Simulation summary

| Crystal | Space group | Case | Functional | Remark | Result | experiment |
|---|---|---|---|---|---|---|
| HfNb3S8 | P2/m | - | rev-vdW-DF2 | doubtful: it includes the strain energy of another functional's geometry | ΔE relative to the P-3m1 configuration 0.418 meV per atom | - |
| B2 CoFe | Pm-3m | - | GGA-PBE | - | E_form -0.1 eV per atom | - |
| Li2PtO2 | Immm | - | rev-vdW-DF2 | - | K_0 92 GPa | - |
| ScGaN2 | P-4m2 | uniaxially strained by +4.5% along [100], zero transverse strain | PET-OMat-S (machine-learned potential) | - | elastic strain energy 19.30 meV per atom; σ_uniaxial (tensile > 0) 9.981 GPa | - |
| Ni2In3 | P-3m1 | +1.5% biaxial strain parallel to (11-20) | optB86b-vdW | - | near-Fermi-level density of states (DOS, window half-width ≈ 0.2 eV) 0.331 states/eV per atom | - |
| YBaCuFeO5 | P4mm | +1.5% axial strain in the [001] direction | LDA | - | spin polarization near E_F -24.98 %; largest atomic spin magnetic moment 3.170 μB; elastic strain energy 0.742 meV per atom; σ_uniaxial (tensile > 0) 1.617 GPa | - |
| Ga3AlN4 | P3m1 | +2% axial strain in the [0001] direction | GGA-PBE | without LO-TO splitting | highest optical phonon frequency at Γ 718 cm⁻¹ | - |
| Pd3Au5 | I4/mmm | - | PET-OMat-S (machine-learned potential) | - | elastic stiffness coefficient c44 49.50 GPa | - |
| PtNi3 | Pmmm | - | GGA-PBEsol | - | net magnetic moment μ 0.6 μB per atom | Ni0.75Pt0.25 (alloy): saturation moment per atom 0.44 μB |
| PtHgO2 | P21/c | - | GGA-PBE | doubtful: it includes the strain energy of another functional's geometry | E_form -0.3 eV per atom | - |
| WReS2Se2 | Pm | - | r2SCAN+D3(BJ) | - | mean bond length between the Re site and its 6 nearest neighbours 2.463 Å | - |
| InGa5AlSb7 | R3m | +2.4% biaxial strain in the (10-10) plane | GGA-PBE | - | lattice parameter c 77.98 Å; crystal density 4.979 g cm⁻³; average nearest-neighbour interatomic distance 2.724 Å; shortest In–neighbor distance in the first coordination shell 2.817 Å; maximum first-shell bond length around indium 2.907 Å; out-of-plane strain normal to (10-10) -1.406 % | - |